{"formula": "CdMgTe₂", "sg": "P-4m2", "xc": "r2SCAN+rVV10", "bulk modulus [GPa]": 40}
{"formula": "Cu₅Na₂Si₄O₁₄", "sg": "P-1", "xc": "r2SCAN+U", "bulk modulus [GPa]": 65}
{"formula": "La4Bi3Te", "sg": "I4/mmm", "xc": "GGA-PBEsol", "bulk modulus [GPa]": 55}
{"formula": "GaZn₂CuTe₄", "sg": "I-42m", "xc": "r²SCAN", "bulk modulus [GPa]": 52}
{"formula": "Dy₂BaO₄", "sg": "Pnma", "xc": "r²SCAN", "bulk modulus [GPa]": 127}
{"formula": "Gd₂BaSe₄", "sg": "Pnma", "xc": "r²SCAN", "bulk modulus [GPa]": 52}
{"formula": "HgMgSeS", "sg": "P3m1", "xc": "r2SCAN+rVV10", "bulk modulus [GPa]": 55}
{"formula": "NbMn3Ni12", "sg": "P4/mmm", "xc": "r²SCAN", "bulk modulus [GPa]": 192}
{"formula": "CrSi2-type TaGe₂", "xc": "GGA-PBEsol", "bulk modulus [GPa]": 166}
{"formula": "AlSrSi", "sg": "P-6m2", "xc": "r²SCAN", "bulk modulus [GPa]": 56}
{"formula": "TlCaSr", "sg": "Pnma", "xc": "r²SCAN", "bulk modulus [GPa]": 25}
{"formula": "CdSr₄O₅", "sg": "I4/m", "xc": "r²SCAN", "bulk modulus [GPa]": 100}